LaAu2ZnGe in I-4m2 by PBEsol+D3 → heat of formation -0.61 eV atom⁻¹
BeCu2Cl4 in I-42m by BEEF-vdW → heat of formation -0.95 eV atom⁻¹
Ti6InBi in Pm-3 by N12 → heat of formation -0.18 eV atom⁻¹
Ta2Ru3Al in Cmmm by SevenNet-l3i5 (machine-learned potential) (remark: doubtful: it relaxed to a cell whose proportions differ from the given one's by over 8%) → heat of formation -0.55 eV atom⁻¹
LaSc2In3N6 in P3m1 by PET-OMat-S (machine-learned potential) → heat of formation -0.69 eV atom⁻¹
KSrRhF6 in P312 by DFT (LDA) → heat of formation -2.80 eV atom⁻¹
TiRuNiAl in F-43m by hybrid DFT (HSE06) (remark: doubtful: it includes the strain energy of another functional's geometry) → heat of formation -0.80 eV atom⁻¹
anatase-type TaNO by rev-vdW-DF2 → heat of formation -2.02 eV atom⁻¹